Computed values

* carbon dangling bond with three silicon back bonds near the interface between SiO2 and the polar surfaces of 4H-SiC, 0.8 Å into the 4H-SiC from interface 2, the C face, (000-1), of 4H-SiC against SiO2, total charge 0, reaction: C• + H2O → C-OH + H: r2SCAN + harmonic transition-state theory (remark: one path at one site in one model; only H's modes are counted; no tunnelling; not checked against measurements) kinetic isotope effect on the forward rate, hydrogen over deuterium (at 125 °C) 7.8, kinetic isotope effect on the forward rate, hydrogen over deuterium (at 400 °C) 3.3, kinetic isotope effect on the reverse rate, hydrogen over deuterium (at 125 °C) 1.2, kinetic isotope effect on the reverse rate, hydrogen over deuterium (at 400 °C) 1.3
* α-cristobalite SiO2(101) with 4.9 single silanols per nm², reaction O-Sn(NMe2)3* + OH → O-Sn(NMe2)2(OH)* + NMe2 (ligand's substitution by a radical; following O-H* + Sn(NMe2)4 → O-Sn(NMe2)3* + HNMe2; the grafted Sn is bonded to one O of the surface), 1.63 nm² cell: r2SCAN+rVV10 (remark: not checked against measurements; the saddle may be that of another motion) transition-state energy (relative to the separated reactants) -1.91 eV, reverse barrier (from the adsorbed products) 0.13 eV
* amorphous InGaZnO4 with 6.9 OH per nm², Ga atom (bonded to 3 C, and to O of the surface) of intact adsorbed GaMe3, coverage 0.86 per nm²: PBEsol ΔSCF on r2SCAN+rVV10 geometries (remark: its lab check passed, but had no case like this; one small patch, and a learned potential made the glass; the surface is metastable, as it has a lower form; its calibration, in a metal, may not carry over; at best metastable, as a reacted form is lower) core-level Ga 2p3/2 binding energy (from the vacuum level of the adsorbate-free surface, calibrated to one measured line) 1120.92 eV
* the gas-phase ion-pair formation e⁻ + SiCpF → SiF⁺ + Cp⁻ + e⁻: CCSD(T)//ωB97X-D3(BJ) (remark: not checked against measurements) thermochemical threshold energy at 0 K 8.81 eV
* GaN (gallium(III) nitride), N_Ga defect, charge +1, spin 1/2, about C3v symmetry, nucleus: Ga with 4 N at 1.87 to 1.96 Å, 3.51 Å from the atom with the most spin, mean of 3 alike: HSE06 quadrupole coupling eQVzz/h of ⁶⁹Ga -20.7 MHz, field-gradient asymmetry η 0.17, net spin on the atom (in its Voronoi cell) 0.001 electrons, net s spin on the atom (in its PAW sphere) -0.001 electrons, net p spin on the atom (in its PAW sphere) -0.002 electrons, net d spin on the atom (in its PAW sphere) 0.003 electrons
* fluorinated m-HfO2(-111) slab with F coverage of 18.3 nm⁻², one impact of a neutral 15 eV Ar atom, incident along the normal, aimed at a point 0.1 Å from the middle of the widest gap between the top atoms, on a line that passes 1.73 Å from F 1.0 Å above the top and 1.85 Å from F 0.3 Å above the top, slab at 0 K, depths below the host's highest atom, negative above it: r2SCAN molecular dynamics (remark: one trajectory, not a mean) distance from the projectile to its nearest atom (at 51.5 fs) 2.10 Å, distance from the projectile to its nearest atom (at 64.5 fs) 2.26 Å, distance from the projectile to its nearest atom (at 77.5 fs) 2.76 Å, distance from the projectile to its nearest atom (at 90.4 fs) 3.16 Å, distance from the projectile to its nearest atom (at 103.3 fs) 3.50 Å
* amorphous Si3N4 with 4.3 NH2 and 4.3 NH per nm², reacted HCl (split into Cl (with no bond to the surface) and H (on N)), coverage 0.86 per nm²: r2SCAN on r2SCAN+rVV10 geometries (remark: one small patch, and a learned potential made the glass; the surface is metastable, as it has a lower form; other products may be lower) shift of the vacuum level by the adsorbate (relative to the adsorbate-free surface) 1.18 eV
* the reaction Al(C2H5)2Cl* → Al(C2H5)2* + Cl* on Al-terminated θ-CuAl2(001): RPBE//rev-vdW-DF2 (remark: this method puts whole depositions too far uphill) reaction energy (each species adsorbed separately) 0.28 eV
* Mo(110) with one threefold-site O atom per two top-layer Mo atoms (2×1 periodicity), surface Mo atom (bonded to H, O and 10 Mo; 1.2 Å below the adsorbate-free surface's top heavy atom; one of 2 alike) beside reacted SiHMe3 (split into C3H9Si (on O) and H (on Mo)), 0.89 nm⁻² coverage: r2SCAN ΔSCF on r2SCAN+rVV10 geometries (remark: its lab check passed, but had no case like this; other products may be lower) core-level Mo 3d5/2 binding energy (from the Fermi level, calibrated to one measured line) 227.84 eV, core-level Mo 3d5/2 binding-energy shift (relative to the substrate's own line) -0.05 eV, initial-state part of the Mo 3d5/2 shift (relative to the substrate's own line) 0.10 eV, final-state (screening) part of the Mo 3d5/2 shift (relative to the substrate's own line) -0.15 eV
* Sn2Ni4Ca (space group No. 140), at the r2SCAN equilibrium geometry: LAK + Boltzmann transport with a constant mean free path (remark: not checked against measurements) transverse orbital magnetoresistance Δρ/ρ (averaged over three axes, with field times mean free path at 100 T nm) 3.4 %, transverse orbital magnetoresistance Δρ/ρ (averaged over three axes, with field times mean free path at 1000 T nm) 55 %, longitudinal orbital magnetoresistance Δρ/ρ (averaged over three axes, with field times mean free path at 100 T nm) 1.6 %, longitudinal orbital magnetoresistance Δρ/ρ (averaged over three axes, with field times mean free path at 1000 T nm) 25 %
* the reaction CH2C(O)CHC(CH2)O* → CH2CCHC(CH2)O* + O* on Sc/Si-terminated ScSi(010) (axes c < a < b): optB88-vdW//rev-vdW-DF2 (remark: not checked against measurements; the program warned about an electronic state) reaction energy (each species adsorbed separately) -0.01 eV
* loss of one H atom from adsorbed AlHF2 to the Ru(0001) surface, leaving AlF2* and H*: r2SCAN+rVV10//rev-vdW-DF2 (remark: the same calculation in rev-vdW-DF2 missed its lab check) activation barrier from the adsorbed reactant 0.07 eV, energy of the transition state relative to the gas-phase reactant -2.80 eV
* gas-phase dissociative electron attachment e⁻ + Hf(MeCp) → Hf + MeCp⁻: ωB97M-V//ωB97X-D3(BJ) (remark: not checked against measurements; an atom's spin-orbit lowering may be too small) thermochemical threshold energy at 0 K 2.54 eV
* amorphous gallium-zinc oxide (2:1 Ga:Zn), Ga atom (neighbours O at 1.84, 1.88, 1.90 and 1.92 Å; nearest metal Ga at 3.02 Å; 6.54 Å from the defect) at an O vacancy (charge +1; the missing O was bonded to 3 Ga; nearest metals Ga at 1.5 Å, Ga at 2.2 Å, Ga at 2.6 Å, Zn at 3.3 Å and Ga at 3.3 Å): r2SCAN (remark: not checked against measurements; a learned potential made the glass; this method's Ga and In couplings were 30 to 70% too small in two measured radicals; the isotropic part lacks core polarization; this form is never the stable one in HSE06) isotropic ⁶⁹Ga hyperfine coupling 164 MHz, principal ⁶⁹Ga hyperfine value (smallest in size) 159 MHz, principal ⁶⁹Ga hyperfine value (middle in size) 159 MHz, principal ⁶⁹Ga hyperfine value (largest in size) 174 MHz
* α-Al2O3 (space group R-3c), C on O's site next to interstitial H, charge +1: r2SCAN Bader charge of O (mean over 2 atoms 4.5 Å from the defect's centre) -1.67 e, Bader charge of Al (one atom 4.6 Å from the defect's centre) 2.49 e, Bader charge of O (one atom 5.0 Å from the defect's centre) -1.67 e
* otherwise H-covered Ge(110), band of the umbrella of SiH3 bonded to Ge (one mode per cell) at the reacting site before the step SiH3* → SiH* + H2(g) (at two bonded surface atoms (Ge-SiH3 and Ge-H)), 1.4 nm² cell: PBEsol harmonic wavenumber 801 cm-1